When Sn2S3Se (space group C2/m) is calculated with vdW-DF-C09 (remark: doubtful: it includes the strain energy of another functional's geometry), the formation energy from the elements is -0.54 eV per atom. When Al3MgBa (space group I-4m2) is calculated with PET-OMAD-S (machine-learned potential), the Hill shear modulus is 31.71 GPa, the Young's modulus (Voigt–Reuss–Hill average) is 77.12 GPa, the C11 is 76.98 GPa, the C12 is 24.26 GPa, the C13 is 30.94 GPa and the C33 is 82.30 GPa.